Calculated properties

When lithium silicofluoride (#150) is calculated with HSE06, the calculated band gap is 11.03 eV. We ran DD-r²SCANH on LiCl·H₂O (#63) and found that its calculated band gap is 9.19 eV. We ran HSEsol on SrCuScSe₃ (#63) and found that its calculated band gap is 1.44 eV. When lead chloroiodide (#129) is calculated with HSE06, the calculated band gap is 3.48 eV. When ThTi₂N₄ (#11) is calculated with r²SCAN, the calculated band gap is 0.43 eV. When gamma-anhydrous calcium sulfate (#181) is calculated with HSE06, the calculated band gap is 7.60 eV. We ran r²SCAN on LiMn2Te2I (Cmc21) and found that its calculated band gap is 2.44 eV. When rubidium hexafluoroplumbate(IV) (#164) is calculated with HSE06, the calculated band gap is 5.65 eV. We ran HSE06 on KTaSe₃ (#4) and found that its calculated band gap is 0.19 eV. We ran HSE06 on Rb₂PdI₂Br₄ (#139) and found that its calculated band gap is 1.06 eV. We ran HSE06 on thallium mononitrate (#62) and found that its calculated band gap is 4.38 eV. When CaMg4CdN4 (P-3m1) is calculated with HSE06, the calculated band gap is 2.29 eV.